Relaxed structures from a DFT study of a recoiling Te atom in Sb2Te3; tetradymite structure, bonded to 6 Sb, 140-atom cell at 0 K, at r2SCAN+rVV10's lattice, 47° from pointing at a bonded neighbour, on a line that passes 1.9 Å from the Te atom 4.0 Å ahead

They can include metastable forms, forms that only their symmetry keeps from distorting, and reference structures, such as a clean host or a free molecule. Many lattices were held, and may come from another functional. Learned potentials proposed many of the starting structures, and made any amorphous part.

A supercell after a recoil (56 Sb and 84 Te atoms), relaxed in r2SCAN:
140
Lattice="-10.7144 -8.6604 -10.3616 -6.4286 13.6091 -10.3616 8.5715 -12.3719 -10.3616" pbc="T T T"
Sb -6.907 -8.209 -28.672
Sb -8.33 -6.237 -26.996
Te -5.372 -6.436 -26.885
Te -4.344 -14.927 -24.512
Te -2.163 -3.854 -24.355
Te -10.713 -3.881 -24.315
Te -6.425 -3.854 -24.282
Te -12.888 -0.086 -24.311
Te -6.252 -11.276 -24.211
Te -8.503 -7.683 -24.104
Te -4.196 -7.674 -24.093
Sb -4.192 -12.563 -22.76
Sb -2.107 -1.355 -22.714
Sb -4.24 -5.076 -22.584
Sb -8.564 -5.045 -22.56
Sb -10.73 -1.33 -22.617
Sb -6.412 -1.323 -22.636
Sb -2.044 -8.803 -22.493
Sb -6.34 -8.856 -22.358
Te -2.115 -6.346 -20.655
Te -8.562 -2.565 -20.666
Te -4.286 -2.56 -20.687
Te -0.002 -2.585 -20.713
Te -10.737 1.155 -20.681
Te -6.428 1.159 -20.701
Te -2.138 1.162 -20.737
Te -6.339 -13.743 -20.61
Te 0.07 -10.105 -20.551
Te -6.41 -6.297 -20.586
Te -4.192 -10.105 -20.545
Sb -2.144 3.638 -18.873
Sb -4.347 -0.075 -18.771
Sb -4.285 -7.542 -18.707
Sb 0.08 -7.534 -18.736
Sb -10.706 -3.783 -18.702
Sb -6.412 -3.776 -18.66
Sb -2.131 -3.84 -18.712
Sb 2.15 -3.77 -18.695
Sb -0.155 -0.124 -18.712
Sb -12.886 -0.035 -18.657
Sb -8.608 -0.04 -18.706
Sb -10.825 3.595 -18.712
Sb -6.468 3.665 -18.714
Sb -6.439 -11.23 -18.628
Sb -2.035 -11.234 -18.588
Sb -8.579 -7.532 -18.649
Te -1.786 -17.709 -18.367
Sb 0.033 -14.733 -18.398
Sb -4.221 -14.788 -18.334
Te -2.175 -1.409 -17.068
Te -4.316 2.449 -17.109
Te -10.686 6.197 -17.116
Te -2.089 -8.872 -17.008
Te -6.418 -8.767 -16.959
Te 2.193 -8.715 -16.971
Te -4.257 -5.059 -16.996
Te -0.008 -5.061 -17.017
Te -8.555 -5.018 -16.98
Te -10.706 -1.305 -17.013
Te -6.403 -1.279 -17.01
Te -12.875 2.338 -17.05
Te -8.602 2.418 -17.027
Te -6.416 6.088 -17.013
Te 2.021 -1.413 -16.913
Te -0.576 2.104 -16.897
Te -4.337 -12.361 -16.805
Te 0.154 -12.34 -16.796
Te -2.167 -15.739 -16.379
Te -8.521 -2.555 -14.19
Te 4.237 -9.964 -14.055
Te -6.408 -6.269 -14.077
Te -4.132 -2.469 -14.096
Te 2.136 -13.712 -14.009
Te -8.599 -10.006 -14.029
Te -4.322 -9.94 -13.954
Te -0.043 -9.931 -13.986
Te -2.172 -6.273 -14.032
Te -10.737 -6.154 -14.048
Te 2.099 -6.204 -14.045
Te -10.672 1.15 -14.04
Te -2.176 -13.629 -13.926
Te 0.086 -2.567 -13.94
Te -6.485 1.059 -13.894
Te -2.198 1.069 -13.854
Te -8.571 4.801 -13.937
Te -4.287 4.829 -13.935
Te -6.423 8.574 -13.949
Sb -10.69 -3.787 -12.475
Sb 2.107 -11.195 -12.366
Sb -0.002 -7.437 -12.359
Sb -6.432 -3.866 -12.426
Sb -2.163 -3.793 -12.43
Sb -8.592 -0.174 -12.435
Sb -6.492 -11.18 -12.32
Sb 6.382 -11.145 -12.288
Sb 4.347 -7.573 -12.287
Sb -8.568 -7.46 -12.3
Sb -8.511 7.352 -12.3
Sb -2.189 -11.098 -12.199
Sb -4.35 -7.474 -12.231
Sb 2.176 -3.924 -12.219
Sb -4.231 -0.17 -12.188
Sb 0 -0.178 -12.163
Sb -2.155 3.638 -12.248
Sb -6.389 3.666 -12.25
Sb -4.299 7.486 -12.185
Sb -6.443 11.197 -12.23
Te -8.466 -4.959 -10.658
Te 6.417 -8.703 -10.516
Te -2.176 -8.688 -10.364
Te 2.126 -8.73 -10.38
Te -4.271 -4.982 -10.36
Te -6.502 -8.701 -10.344
Te 0.048 -5 -10.32
Te -6.428 6.08 -10.301
Te -2.129 6.081 -10.313
Te -4.305 9.887 -10.289
Te -2.159 -1.387 -10.228
Te 2.124 -1.376 -10.189
Te -4.265 2.362 -10.25
Te 0.006 2.357 -10.248
Te -6.501 -1.373 -10.142
Sb -6.406 -6.208 -8.469
Sb 2.142 -6.236 -8.455
Sb -2.094 -6.236 -8.301
Sb -4.303 -2.506 -8.336
Sb -2.117 1.135 -8.293
Sb -6.332 1.163 -8.319
Sb -4.238 4.867 -8.29
Sb -0.001 -2.592 -8.2
Te 4.369 -7.493 -6.675
Te -2.147 -3.86 -6.555
Te 2.135 -3.869 -6.597
Te -6.512 -3.755 -6.63
Te -4.225 -0.123 -6.569
Te -2.122 3.624 -6.606
Te -4.299 7.362 -6.622
Te 0.009 -0.104 -6.546
Te -2.154 -1.341 -3.662
Te -0.048 0.058 -0.07

A supercell after a recoil (56 Sb and 84 Te atoms), relaxed in r2SCAN:
140
Lattice="-10.7144 -8.6604 -10.3616 -6.4286 13.6091 -10.3616 8.5715 -12.3719 -10.3616" pbc="T T T"
Te -6.439 -6.318 -27.458
Te -4.356 -14.936 -24.435
Te -8.469 -7.499 -24.328
Te -4.255 -7.517 -24.273
Te -6.444 -3.757 -24.341
Te -2.141 -3.817 -24.346
Te -12.898 -0.143 -24.307
Te -6.33 -11.283 -24.239
Te -10.893 -3.829 -24.178
Sb -4.222 -12.509 -22.776
Sb -8.573 -4.996 -22.657
Sb -2.106 -1.336 -22.68
Sb -6.363 -8.695 -22.564
Sb -4.257 -5.044 -22.605
Sb -6.414 -1.289 -22.611
Sb -2.094 -8.845 -22.54
Sb -10.764 -1.362 -22.515
Te -6.439 -6.244 -20.665
Te -0.003 -2.579 -20.69
Te -4.287 -2.534 -20.668
Te -2.117 1.18 -20.678
Te -0.036 -10.156 -20.559
Te -4.263 -10.059 -20.56
Te -8.557 -9.937 -20.593
Te -2.158 -6.294 -20.649
Te -8.568 -2.542 -20.644
Te -10.736 1.197 -20.613
Te -6.408 1.16 -20.637
Sb -2.141 -18.939 -18.888
Sb -4.327 -7.519 -18.77
Sb 0.013 -0.139 -18.755
Sb -6.48 -11.195 -18.684
Sb 0.056 -7.577 -18.684
Sb -10.711 -3.766 -18.671
Sb -2.132 -3.806 -18.707
Sb 2.136 -3.823 -18.698
Sb -12.897 -0.09 -18.687
Sb -4.287 -0.076 -18.688
Sb -8.603 -0.039 -18.688
Sb -14.985 3.572 -18.734
Sb -10.725 3.647 -18.684
Sb -2.125 3.626 -18.73
Sb -6.445 3.664 -18.674
Sb -8.574 -7.487 -18.639
Sb -6.395 -3.765 -18.639
Te -1.249 -16.227 -18.508
Sb -2.194 -11.215 -18.439
Sb 0.845 -14.009 -18.335
Sb -4.372 -14.913 -18.065
Te -6.436 -8.756 -16.994
Te -2.211 -8.771 -16.984
Te -4.26 -5.053 -16.994
Te -0.034 -5.06 -17.014
Te -8.54 -5.002 -16.95
Te -10.728 -1.279 -16.975
Te -6.391 -1.288 -16.98
Te -2.079 -1.306 -17.024
Te 2.163 -1.348 -17.023
Te -12.891 2.41 -17
Te -8.6 2.423 -16.967
Te -4.251 2.398 -16.998
Te 0.075 2.418 -17.044
Te -6.48 6.096 -16.989
Te -10.797 6.182 -17.018
Te -2.379 6.071 -16.886
Te -4.465 -12.326 -16.751
Te 2.149 -8.508 -16.827
Te -0.099 -12.101 -16.391
Te -2.648 -16.019 -16.127
Te -6.361 -6.457 -14.155
Te -8.525 -2.604 -14.193
Te -8.582 -10.11 -14.086
Te -4.104 -2.504 -14.146
Te -10.741 1.19 -14.056
Te 2.145 -13.647 -13.966
Te 4.254 -9.943 -13.968
Te -10.729 -6.194 -14.028
Te -2.11 -6.242 -13.977
Te 0.123 -2.531 -13.954
Te -6.521 1.08 -13.952
Te -2.015 1.223 -14.015
Te -6.45 8.376 -14.035
Te -2.197 -13.577 -13.853
Te -4.268 -9.986 -13.925
Te -0.033 -9.852 -13.879
Te 2.121 -6.196 -13.896
Te -4.379 4.699 -13.897
Te -8.618 4.766 -13.926
Sb -6.33 -3.816 -12.541
Sb -8.483 -7.54 -12.418
Sb -10.639 -3.855 -12.4
Sb -8.516 -0.24 -12.399
Sb -6.435 11.015 -12.359
Sb -6.478 -11.258 -12.332
Sb 2.139 -11.185 -12.261
Sb -4.275 -7.469 -12.311
Sb -2.077 -3.724 -12.345
Sb -4.19 -0.163 -12.32
Sb 0.056 -0.05 -12.312
Sb -8.56 7.269 -12.311
Sb -4.341 7.257 -12.301
Sb -2.154 -11.199 -12.187
Sb 6.4 -11.167 -12.235
Sb 4.311 -7.507 -12.242
Sb 0.013 -7.423 -12.216
Sb 2.225 -3.837 -12.103
Sb -6.497 3.526 -12.146
Sb -2.259 3.522 -12.126
Te -8.44 -5.081 -10.686
Te -6.321 -1.488 -10.73
Te -6.398 13.344 -10.518
Te 6.46 -8.751 -10.399
Te -2.091 -1.261 -10.352
Te -6.434 -8.687 -10.316
Te 2.145 -8.723 -10.275
Te -4.27 -4.957 -10.325
Te -6.466 6.034 -10.293
Te -2.167 6.085 -10.253
Te -4.31 9.742 -10.344
Te -2.152 -8.673 -10.232
Te 4.336 -5.076 -10.222
Te -0.025 -4.937 -10.248
Te -4.395 2.265 -10.201
Te 0.006 2.412 -10.25
Sb -2.177 -6.269 -8.365
Sb -6.414 -6.247 -8.435
Sb 2.092 -6.238 -8.361
Sb 0.057 -2.522 -8.297
Sb -2.107 1.207 -8.3
Sb -4.337 4.817 -8.266
Sb -4.103 -2.514 -8.212
Sb -6.427 1.006 -7.9
Te -2.084 -3.764 -6.596
Te 2.093 -3.81 -6.595
Te -6.25 -3.639 -6.555
Te 0.028 -0.022 -6.562
Te -2.147 3.655 -6.597
Te -4.308 7.342 -6.641
Te -4.145 -0.058 -6.441
Te -2.149 -1.349 -3.655
